According to r²SCAN, Al_Ga with added F near the a-Al2O3/a-InGaZnO4 interface (depth in a-InGaZnO4 = 0.4 Å, relative to interface 1) (remark: one site in one model; includes a wider rearrangement of the stack; not checked against measurements) has a binding energy of F relative to interstitial F at 6.3 Å into the amorphous InGaZnO4, positive for bound, EF at the a-InGaZnO4 VBM of 1.08 eV.